Compound; Symmetry; Case; Functional; Result
chalcopyrite CuBSe2; I-42d; carriers: holes; PBEsol, with HSE06's band energies; "full-matrix-element hole mobility along the axis where it is largest 1000 cm²/(V s); hole mobility perpendicular to the c axis in a tetragonal, trigonal or hexagonal crystal 680 cm²/(V s); hole mobility parallel to the c axis of a uniaxial crystal 1000 cm²/(V s); p-type weighted mobility μp(md*/m0)^(3/2) 340 cm²/(V s); hole momentum relaxation time 220 fs; p-type Seebeck coefficient magnitude predicted by that model for 10¹⁸ carriers/cm³ 360 μV K⁻¹"
AlAu2CoO4; P-3m1; carriers: holes; PBEsol, with HSE06's band energies; "full-matrix-element hole mobility along the axis where it is largest 410 cm²/(V s); hole mobility perpendicular to the c axis in a tetragonal, trigonal or hexagonal crystal 410 cm²/(V s); hole mobility parallel to the c axis of a uniaxial crystal 64 cm²/(V s); hole weighted mobility μw 930 cm²/(V s); hole momentum relaxation time 82 fs; p-type Seebeck coefficient magnitude predicted by that model for 10¹⁸ carriers/cm³ 530 μV K⁻¹"
SiAs4S8; I-4; carriers: holes; PBEsol, with HSE06's band energies; "full-matrix-element hole mobility along the axis where it is largest 2 cm²/(V s); hole mobility perpendicular to the c axis in a tetragonal, trigonal or hexagonal crystal 2 cm²/(V s); hole mobility parallel to the c axis of a uniaxial crystal 2 cm²/(V s); p-type weighted mobility μp(md*/m0)^(3/2) 29 cm²/(V s); hole momentum relaxation time 3 fs; p-type Seebeck coefficient magnitude predicted by that model for 10¹⁸ carriers/cm³ 680 μV K⁻¹"
RhZrAs; F-43m; carriers: holes; PBEsol, with HSE06's band energies; "full-matrix-element hole mobility along the axis where it is largest 240 cm²/(V s); p-type weighted mobility μp(md*/m0)^(3/2) 180 cm²/(V s); hole momentum relaxation time 69 fs; p-type Seebeck coefficient magnitude predicted by that model for 10¹⁸ carriers/cm³ 430 μV K⁻¹; acoustic-phonon share of the inverse hole mobility 1/μh (nearest 5%) 10 %; HSE06 valence-band density-of-states mass 0.81 m0"
Tl2O; P-3m1; carriers: holes; PBEsol, with HSE06's band energies; "full-matrix-element hole mobility along the axis where it is largest 85 cm²/(V s); hole mobility perpendicular to the c axis in a tetragonal, trigonal or hexagonal crystal 85 cm²/(V s); hole mobility parallel to the c axis of a uniaxial crystal 82 cm²/(V s); hole weighted mobility μw 210 cm²/(V s); hole momentum relaxation time 12 fs; p-type Seebeck coefficient magnitude predicted by that model for 10¹⁸ carriers/cm³ 510 μV K⁻¹"